Simulation summary

* CoPt(001) on a MnF2(100) substrate: r²SCAN+rVV10 shortest nearest-neighbour distance across the interface 1.99 Å, dipole potential step across the interface -0.896 eV
* P-3m1 Zr5Te6(10-11) on P6/mmm SrPd5(10-10): r²SCAN+rVV10 work of interfacial separation 2.59 J m⁻², shortest nearest-neighbour distance across the interface 2.50 Å, work function difference (film minus the substrate) -1.23 eV
* alpha-NaFeO2-type SrHfN2 [R-3m, No. 166]: r²SCAN+rVV10 bulk modulus 172 GPa
* tetragonal MoO2(101) on an Al4C3(0001) substrate: r²SCAN+rVV10 (remark: this method failed a lab check: work of separation) work of interfacial separation 1.55 J m⁻²